orthorhombic zinc monoarsenide(001) surface, 3.8 Å thick film by PET-OMat-S (machine-learned potential) => γ$_{surf}$ 0.4 J/m^2